1. Br⁻ + POBr2⁺ ion-pair channel of gas-phase POBr3 under electron impact: PBE0-D3(BJ)//ωB97X-D3(BJ) (remark: not checked against measurements) thermodynamic threshold energy at 0 K 8.24 eV
2. dissociative electron capture by gaseous BF(NH2)2 to form the BF(NH2)⁻ anion and neutral NH2: r²SCAN-D4//ωB97X-D3(BJ) (remark: not checked against measurements) thermodynamic threshold energy at 0 K 5.03 eV
3. gas-phase dissociative electron attachment e⁻ + Zr(NHMe)4 → Zr(NHMe)3 + NHMe⁻: B2GP-PLYP-D3(BJ)//ωB97X-D3(BJ) (remark: not checked against measurements) thermodynamic threshold energy at 0 K 3.62 eV
4. gas-phase dissociative ionization e⁻ + Si(NMe2)(OH) → Si(OH)⁺ + NMe2 + 2 e⁻: r²SCAN-D4//ωB97X-D3(BJ) (remark: not checked against measurements) thermodynamic threshold energy at 0 K 10.59 eV
5. electron-attachment-induced cleavage of vapor-phase FeF2(CO)3 into neutral FeF(CO)3 and the atomic fluorine anion: B2GP-PLYP-D3(BJ)//ωB97X-D3(BJ) (remark: not checked against measurements; a ground state's spin is unsure; spin-contaminated) thermodynamic threshold energy at 0 K 0.59 eV
6. gas-phase dissociative electron attachment e⁻ + B(tBu)Cl2 → B(tBu)Cl + Cl⁻: PBE0-D3(BJ)//ωB97X-D3(BJ) (remark: not checked against measurements) thermodynamic threshold energy at 0 K 1.62 eV
7. gas-phase ion-pair formation e⁻ + Nb(NtBu)F2 → NbF2⁻ + NtBu⁺ (rearranged) + e⁻: ωB97M-V//ωB97X-D3(BJ) (remark: not checked against measurements) thermodynamic threshold energy at 0 K 9.98 eV
8. I⁻ + CaI⁺ ion-pair channel of gas-phase CaI2 under electron impact: PBE0-D3(BJ)//ωB97X-D3(BJ) (remark: not checked against measurements) thermodynamic threshold energy at 0 K 6.65 eV
9. gas-phase ion-pair formation e⁻ + InMe(OtBu) → In(OtBu)⁺ + CH3⁻ + e⁻: ωB97M-V//ωB97X-D3(BJ) (remark: not checked against measurements) thermodynamic threshold energy at 0 K 8.77 eV
10. the gas-phase ion-pair formation e⁻ + FeI2(CO)3 → FeI(CO)3⁺ + I⁻ + e⁻: B2GP-PLYP-D3(BJ)//ωB97X-D3(BJ) (remark: not checked against measurements; a ground state's spin is unsure) thermodynamic threshold energy at 0 K 6.47 eV
11. the gas-phase ion-pair formation e⁻ + BMe(NMe2)2 → B(NMe2)2⁺ + CH3⁻ + e⁻: ωB97M-V//ωB97X-D3(BJ) (remark: not checked against measurements) thermodynamic threshold energy at 0 K 9.13 eV
12. the gas-phase dissociative ionization e⁻ + SiH2(nBu) → SiH(nBu)⁺ + H + 2 e⁻: r²SCAN-D4//ωB97X-D3(BJ) (remark: not checked against measurements) thermodynamic threshold energy at 0 K 10.30 eV
13. the gas-phase dissociative electron attachment e⁻ + MoOClBr → MoOBr⁻ + Cl: r²SCAN-D4//ωB97X-D3(BJ) (remark: not checked against measurements; a ground state's spin is unsure) thermodynamic threshold energy at 0 K 3.16 eV
14. the gas-phase ion-pair formation e⁻ + Pt(CO)2(PH3) → Pt(CO)(PH3)⁻ + CO⁺ + e⁻: ωB97M-V//ωB97X-D3(BJ) (remark: not checked against measurements; unsure, as CCSD(T) disagrees) thermodynamic threshold energy at 0 K 15.11 eV
15. gas-phase dissociative ionization e⁻ + V(OMe)2 → V(OMe)⁺ + OCH3 + 2 e⁻: PBE0-D3(BJ)//ωB97X-D3(BJ) (remark: not checked against measurements) thermodynamic threshold energy at 0 K 11.10 eV
16. gas-phase ion-pair formation e⁻ + SnCl4(py) → SnCl4⁻ + pyridine⁺ + e⁻, py: pyridine: B2GP-PLYP-D3(BJ)//ωB97X-D3(BJ) (remark: not checked against measurements) thermodynamic threshold energy at 0 K 7.41 eV
17. electron-attachment-induced cleavage of vapor-phase TiOI into neutral TiI and the atomic oxygen anion: PBE0-D3(BJ)//ωB97X-D3(BJ) (remark: not checked against measurements) thermodynamic threshold energy at 0 K 5.45 eV
18. gas-phase dissociative electron attachment e⁻ + BMe2(OMe) → BMe2⁻ + OCH3: CCSD(T)//ωB97X-D3(BJ) (remark: not checked against measurements) thermodynamic threshold energy at 0 K 5.74 eV
19. ionizing collision of an electron with a free SnH2I molecule producing SnHI + H⁺ + 2e: r²SCAN-D4//ωB97X-D3(BJ) (remark: not checked against measurements) thermodynamic threshold energy at 0 K 15.32 eV
20. gas-phase dissociative ionization e⁻ + GeH3(OiPr) → GeH3 + OiPr⁺ (rearranged) + 2 e⁻: r²SCAN-D4//ωB97X-D3(BJ) (remark: not checked against measurements) thermodynamic threshold energy at 0 K 9.18 eV
21. gas-phase ion-pair formation e⁻ + OEt → HCHO⁺ + CH3⁻ + e⁻, parent molecule: ethoxyl radical: ωB97M-V//ωB97X-D3(BJ) (remark: not checked against measurements; a structure keeps a stray imaginary mode) thermodynamic threshold energy at 0 K 11.30 eV
22. the gas-phase ion-pair formation e⁻ + V(O)H → VO⁺ + H⁻ + e⁻: ωB97M-V//ωB97X-D3(BJ) (remark: not checked against measurements) thermodynamic threshold energy at 0 K 9.04 eV
23. gas-phase dissociative ionization e⁻ + WCp(NO) → WCp⁺ + NO + 2 e⁻: B2GP-PLYP-D3(BJ)//ωB97X-D3(BJ) (remark: not checked against measurements; a ground state's spin is unsure) thermodynamic threshold energy at 0 K 9.98 eV
24. gas-phase dissociative ionization e⁻ + TaMe5 → TaMe4⁺ + CH3 + 2 e⁻: CCSD(T)//ωB97X-D3(BJ) (remark: not checked against measurements) thermodynamic threshold energy at 0 K 8.15 eV
25. the gas-phase dissociative ionization e⁻ + TiCl3(NC4H8) → TiCl2(NC4H8) + Cl⁺ + 2 e⁻, ligand: pyrrolidino: B2GP-PLYP-D3(BJ)//ωB97X-D3(BJ) (remark: not checked against measurements) thermodynamic threshold energy at 0 K 17.27 eV
26. gas-phase ion-pair formation e⁻ + WMe6 → WMe5⁺ + CH3⁻ + e⁻: PBE0-D3(BJ)//ωB97X-D3(BJ) (remark: not checked against measurements) thermodynamic threshold energy at 0 K 7.96 eV
27. electron attachment to an isolated Rh(NH2)(OAc)2 molecule with dissociation into neutral Rh(NH2)(OAc) and the OAc⁻ anion: B2GP-PLYP-D3(BJ)//ωB97X-D3(BJ) (remark: not checked against measurements) thermodynamic threshold energy at 0 K 0.13 eV
28. reaction GeFCl2(g) + e⁻ → GeFCl⁺(g) + Cl(g) + 2e⁻: PBE0-D3(BJ)//ωB97X-D3(BJ) (remark: not checked against measurements) thermodynamic threshold energy at 0 K 12.53 eV
29. the gas-phase dissociative electron attachment e⁻ + CoO(OH)2 → Co(OH)2 + O⁻: CCSD(T)//ωB97X-D3(BJ) (remark: not checked against measurements; some of this molecule's thresholds have a large triples correction) thermodynamic threshold energy at 0 K 1.22 eV
30. gas-phase negative ion formation via e⁻ + ZrHCl2 → ZrHCl⁻ + Cl: CCSD(T)//ωB97X-D3(BJ) (remark: not checked against measurements) thermodynamic threshold energy at 0 K 4.17 eV
31. gas-phase dissociative ionization e⁻ + Hf(OMe)4(CO) → Hf(OMe)4 + CO⁺ + 2 e⁻: PBE0-D3(BJ)//ωB97X-D3(BJ) (remark: not checked against measurements) thermodynamic threshold energy at 0 K 14.08 eV
32. gas-phase dissociative ionization e⁻ + Ge(iPr)Cl3 → GeCl3 + iPr⁺ + 2 e⁻: r²SCAN-D4//ωB97X-D3(BJ) (remark: not checked against measurements) thermodynamic threshold energy at 0 K 10.24 eV